Calculated properties

r2SCAN-D4//ωB97X-D3(BJ) run on gas-phase dissociative attachment (e + IrH(PF3)4 → PF3 + IrH(PF3)3⁻) (remark: not checked against measurements) finished: thermochemical threshold Eth(0 K) = -0.31 eV
r2SCAN-D4//ωB97X-D3(BJ) run on gas-phase dissociative ionization e⁻ + AlCp → Al⁺ + Cp + 2 e⁻ (remark: not checked against measurements) finished: thermochemical threshold Eth(0 K) = 10.06 eV
B2GP-PLYP-D3(BJ)//ωB97X-D3(BJ) run on gas-phase dissociative ionization e⁻ + CF3CF=CHF → CHF=CF⁺ + CF3 + 2 e⁻, parent molecule: (Z)-1,2,3,3,3-pentafluoropropene (remark: this method's mean absolute error is over its lab check's limit; a ground state's spin is unsure) finished: thermochemical threshold Eth(0 K) = 14.40 eV
r2SCAN-D4//ωB97X-D3(BJ) run on gas-phase dissociative ionization e⁻ + nBu → C2H5 + C2H4⁺ + 2 e⁻, parent molecule: butyl radical (remark: not checked against measurements) finished: thermochemical threshold Eth(0 K) = 11.15 eV
PBE0-D3(BJ)//ωB97X-D3(BJ) run on gas-phase dissociative ionization e⁻ + ZnEt → Zn + C2H5⁺ + 2 e⁻ (remark: not checked against measurements) finished: thermochemical threshold Eth(0 K) = 8.63 eV
B2GP-PLYP-D3(BJ)//ωB97X-D3(BJ) run on O⁻ production by DEA to gas-phase WO(OH)2 with W(OH)2 as the neutral fragment (remark: not checked against measurements; a ground state's spin is unsure) finished: thermochemical threshold Eth(0 K) = 6.33 eV
B2GP-PLYP-D3(BJ)//ωB97X-D3(BJ) run on dissociative electron attachment to gas-phase CF3CH2CHF2 yielding CHF2CHCF3⁻ + H, parent molecule: 1,1,1,3,3-pentafluoropropane (remark: not checked against measurements) finished: thermochemical threshold Eth(0 K) = 2.00 eV
B2GP-PLYP-D3(BJ)//ωB97X-D3(BJ) run on gas-phase dissociative electron attachment e⁻ + Si(CH2Ph)F3 → SiF3⁻ + CH2Ph (remark: not checked against measurements; spin-contaminated) finished: thermochemical threshold Eth(0 K) = 1.53 eV
ωB97M-V//ωB97X-D3(BJ) run on dissociative electron attachment to gas-phase MgClI yielding MgI⁻ + Cl (remark: not checked against measurements) finished: thermochemical threshold Eth(0 K) = 2.95 eV
CCSD(T)//ωB97X-D3(BJ) run on process IrO2F(g) + e⁻ → IrO2(g) + F⁺(g) + 2e⁻ (remark: not checked against measurements; some of this molecule's thresholds have a large triples correction) finished: thermochemical threshold Eth(0 K) = 21.39 eV
PBE0-D3(BJ)//ωB97X-D3(BJ) run on gas-phase dissociative electron attachment e⁻ + Hf(MeCp)2Me → Hf(MeCp)2 + CH3⁻ (remark: not checked against measurements; a ground state's spin is unsure) finished: thermochemical threshold Eth(0 K) = 3.24 eV
PBE0-D3(BJ)//ωB97X-D3(BJ) run on gas-phase dissociative ionization e⁻ + ReO2Me → Re(O)Me⁺ + O + 2 e⁻ (remark: not checked against measurements; a ground state's spin is unsure) finished: thermochemical threshold Eth(0 K) = 14.93 eV
PBE0-D3(BJ)//ωB97X-D3(BJ) run on gas-phase dissociative attachment (e + Bi(SiH3)3 → SiH3 + Bi(SiH3)2⁻) (remark: not checked against measurements) finished: thermochemical threshold Eth(0 K) = 0.41 eV
r2SCAN-D4//ωB97X-D3(BJ) run on process SiOCl(g) + e⁻ → SiCl(g) + O⁺(g) + 2e⁻ (remark: not checked against measurements) finished: thermochemical threshold Eth(0 K) = 19.51 eV
r2SCAN-D4//ωB97X-D3(BJ) run on Cl⁻ production by DEA to gas-phase Si(SiCl3)Cl with Si(SiCl3) as the neutral fragment (remark: not checked against measurements) finished: thermochemical threshold Eth(0 K) = 0.51 eV
B2GP-PLYP-D3(BJ)//ωB97X-D3(BJ) run on gas-phase dissociative ionization e⁻ + AlCl(OMe) → Al(OMe) + Cl⁺ + 2 e⁻ (remark: not checked against measurements) finished: thermochemical threshold Eth(0 K) = 15.86 eV
PBE0-D3(BJ)//ωB97X-D3(BJ) run on formation of a rearranged SiH2(OCH2CF3)⁺ ion via e⁻ + SiH3(OCH2CF3) → SiH2(OCH2CF3)⁺ + H + 2e⁻ in the gas phase (remark: not checked against measurements) finished: thermochemical threshold Eth(0 K) = 10.32 eV
r2SCAN-D4//ωB97X-D3(BJ) run on gas-phase ion-pair formation e⁻ + Ta(NtBu)(NMe2)2 → Ta(NMe2)2⁺ + NtBu⁻ + e⁻ (remark: not checked against measurements; a ground state's spin is unsure) finished: thermochemical threshold Eth(0 K) = 11.17 eV
r2SCAN-D4//ωB97X-D3(BJ) run on process CoF(CO)3(g) + e⁻ → Co(CO)3(g) + F⁺(g) + 2e⁻ (remark: not checked against measurements; a ground state's spin is unsure) finished: thermochemical threshold Eth(0 K) = 21.66 eV
r2SCAN-D4//ωB97X-D3(BJ) run on dissociative electron attachment to gas-phase CoCl2Br yielding CoCl2⁻ + Br (remark: not checked against measurements) finished: thermochemical threshold Eth(0 K) = -0.49 eV
B2GP-PLYP-D3(BJ)//ωB97X-D3(BJ) run on electron-induced heterolytic cleavage LaFCl2 → LaFCl⁺ + Cl⁻ in the gas phase (remark: not checked against measurements) finished: thermochemical threshold Eth(0 K) = 7.60 eV
PBE0-D3(BJ)//ωB97X-D3(BJ) run on gas-phase dissociative electron attachment e⁻ + Cu(NEt2) → Cu⁻ + NEt2 (remark: not checked against measurements) finished: thermochemical threshold Eth(0 K) = 0.71 eV
PBE0-D3(BJ)//ωB97X-D3(BJ) run on gas-phase reaction e + LuF → Lu⁺ + F + 2e (remark: not checked against measurements) finished: thermochemical threshold Eth(0 K) = 12.70 eV
CCSD(T)//ωB97X-D3(BJ) run on the gas-phase dissociative electron attachment e⁻ + ZnH(OEt) → Zn(OEt) + H⁻ (remark: not checked against measurements) finished: thermochemical threshold Eth(0 K) = 2.75 eV
ωB97M-V//ωB97X-D3(BJ) run on process TiF2Cl2(g) + e⁻ → TiFCl2(g) + F⁺(g) + 2e⁻ (remark: not checked against measurements) finished: thermochemical threshold Eth(0 K) = 22.76 eV
PBE0-D3(BJ)//ωB97X-D3(BJ) run on Br⁻ production by DEA to gas-phase CoClBr2 with CoClBr as the neutral fragment (remark: not checked against measurements) finished: thermochemical threshold Eth(0 K) = -1.81 eV
r2SCAN-D4//ωB97X-D3(BJ) run on process Nb(O)H(g) + e⁻ → NbO(g) + H⁺(g) + 2e⁻ (remark: not checked against measurements) finished: thermochemical threshold Eth(0 K) = 16.28 eV
PBE0-D3(BJ)//ωB97X-D3(BJ) run on gas-phase dissociative ionization e⁻ + ZrCpF → ZrCp + F⁺ + 2 e⁻ (remark: not checked against measurements; a ground state's spin is unsure) finished: thermochemical threshold Eth(0 K) = 24.13 eV
ωB97M-V//ωB97X-D3(BJ) run on gas-phase dissociative ionization e⁻ + BH2(NHMe) → BH(NHMe)⁺ + H + 2 e⁻ (remark: not checked against measurements) finished: thermochemical threshold Eth(0 K) = 11.06 eV
ωB97M-V//ωB97X-D3(BJ) run on electron-induced heterolytic cleavage ZrClBr3 → ZrBr3⁺ + Cl⁻ in the gas phase (remark: not checked against measurements) finished: thermochemical threshold Eth(0 K) = 8.99 eV
ωB97M-V//ωB97X-D3(BJ) run on gas-phase dissociative electron attachment e⁻ + SnH3(OiPr) → SnH3⁻ + OiPr (remark: not checked against measurements) finished: thermochemical threshold Eth(0 K) = 1.44 eV
r2SCAN-D4//ωB97X-D3(BJ) run on gas-phase dissociative electron attachment e⁻ + InH2(NMe3) → InH(NMe3) + H⁻ (remark: not checked against measurements) finished: thermochemical threshold Eth(0 K) = 1.10 eV